formula & symmetry & theory & r2SCAN gap with the coupling [eV] \\
\hline
Na3PtF7 & Cm & r²SCAN + spin-orbit coupling & 2.79 \\